Computed values

Au6Cu3Ga2 [P-1]
functional: r²SCAN
volume per atom: 15.7 Å^3/atom